Calculated properties

Calculations on Zn2Ge3O8 (C2/m) with LDA yield a conduction-band effective mass of 0.27 m_0.

With rVV10, we obtain for C6H11AuCl2S3 (P2_12_12_1) (uniaxial strain ∥ [001]: +2%) a conduction-band effective mass of 1.81 m_0.